First-principles data

crystal	space group	method	resistivity times mean free path along worst axis [×10⁻¹⁶ Ω m²]
Ag2CuAl	P4mm	r²SCAN	11.9
Mg2PdAu2	C2/m	r²SCAN	17.1
HfCu3	Pmmn	r²SCAN	16.3
Mg-Ag-Al compound Mg4Ag5Al	P4/mmm, tetragonal	r²SCAN	13.3
BaCa5Mg6	Cmmm	r²SCAN	21.7
La-Co compound La2Co3	Cmce, orthorhombic	r²SCAN	61.5
rhodium zirconium telluride RhZrTe2	P21/c, monoclinic	r2SCAN+rVV10	58.6
Ca-Ga-Al compound Ca3Ga2Al3	P63/mmc, hexagonal	r²SCAN	25.1